Calculated properties

| Crystal | Symmetry | System | Functional | Result |
|---|---|---|---|---|
| intermetallic Sc2TiZn | P4/mmm, No. 123 | - | RPA@r2SCAN | formation energy -0.14 eV per atom |
| scandium iodide (ScI3) | R-3, No. 148 | +3% biaxial strain in the (0001) plane, other dimensions held | DFT-LDA | calculated band gap 1.78 eV |